Simulation summary

r2SCAN run on NdNiIn4 (space group Cmcm, #63), (1 1 2) face (remark: on (112), O next to In and Nd, H to Nd and Ni) finished: E_ads(dissociated H2O, adjacent fragments, r2SCAN) = -1.41 eV
HSE06 run on Sm2Ti2O7 (space group Fd-3m, #227) (remark: 4f levels left out) finished: calculated Eg^dir = 4.51 eV, calculated band gap in the presence of spin-orbit coupling = 4.50 eV; vs observed: optical gap = 3.8 eV (pyrochlore, powder, 298 K, direct, UV-visible absorption Tauc plot), band gap = 3.5 eV
r2SCAN+rVV10 run on AgCuGa2O4 (space group P-6m2, #187), (21-30) face finished: surface energy per unit area = 1.32 J m⁻²
HSE06 run on Hg2BeTe3 (space group Cc, #9) finished: calculated band-gap energy = 1.17 eV
r2SCAN run on Lu7Nb8AlC16 (space group P-1, #2), non-spin-polarized finished: volumetric mass density = 9.22 g/cm³, crystal binding energy relative to isolated atoms = 7.06 eV/atom, density of states at the Fermi level = 0.15 per eV per atom
HSE06 run on wurtzite AlN (space group P63mc) finished: calculated Eg^dir = 5.62 eV, volumetric mass density = 3.28 g/cm³, ΔE vs. competing phases = -1506 meV per atom; vs observed: band gap = 6.2 eV (2H, direct), density = 3.25 g/cm³ (hexagonal, 293 K)
the study of adsorption in HSE06 (starting from r2SCAN's structures) run on LaNi9Si2 (space group I41/amd, #141), (2 1 0) face finished: COOH adsorption energy (HSE06) = -2.15 eV, ΔEad(COOH) − ΔEad(HCOO) from hybrid DFT (HSE06) = 0.262 eV, HCOO adsorption energy (HSE06) = -2.41 eV
r2SCAN run on Y16Rh15In (space group Fm-3m) finished: total magnetic moment per atom = 0.00 Bohr magnetons per atom
r2SCAN run on AgMg2InSe4 (space group Cm, #8) finished: volumetric mass density = 4.50 g/cm³, ΔE vs. competing phases = 27 meV per atom, crystal binding energy relative to isolated atoms = 3.33 eV/atom
HSE06, as a correction to r2SCAN+rVV10 run on HoCrO4Cl (space group C2/m, #12), (0 0 1) face (remark: 4f levels left out) finished: HSE06 depth of the valence band maximum below the vacuum level = 8.26 eV, EA (HSE06) = 5.87 eV
r2SCAN run on ScZrSn (space group P63/mmc, #194) finished: G-modulus = 49 GPa, Young's modulus = 125 GPa
r2SCAN run on Ca5Pd2Sb (space group I4/mcm, #140) finished: G-modulus = 19 GPa, Young's modulus = 50 GPa